Computed values

When the isolated Cr adatom on Ag(111) at an A step (square microfacet) is calculated with RPBE, the energy at the lower step edge relative to the terrace is -0.490 eV.
When Ag/Hf(0001) (single adatom, B step, triangular microfacet) is calculated with r²SCAN+rVV10 (remark: the slab's magnetism may be an artefact), the energy at the lower step edge relative to the terrace is -0.335 eV.
We ran PBEsol on Mn/Rh(111) (single adatom, B step, triangular microfacet) and found that its energy at the lower step edge relative to the terrace is -0.779 eV.
We ran r²SCAN+rVV10 on an isolated Hf adatom at a close-packed step edge of Pt(100) (remark: the adatom is metastable, as it's lower once it enters or rearranges the surface; the program warned about an electronic state) and found that its energy at the lower step edge relative to the terrace is -0.527 eV.
We ran r²SCAN+rVV10 on W/Al(111) (single adatom, B step, triangular microfacet) (remark: the adatom is metastable, as it's lower once it enters or rearranges the surface; the adatom is partly embedded, or the surface buckles under it) and found that its energy at the lower step edge relative to the terrace is -1.919 eV.
We ran RPBE on the isolated Hf adatom on Os(0001) at an A step (square microfacet) and found that its energy at the lower step edge relative to the terrace is -1.335 eV.
We ran RPBE on an isolated Sn adatom at a close-packed step edge of Cu(100) and found that its energy at the lower step edge relative to the terrace is -0.320 eV.
We ran r²SCAN+rVV10 on the isolated Ag adatom on Ti(0001) at an A step (square microfacet) and found that its energy at the lower step edge relative to the terrace is -0.553 eV.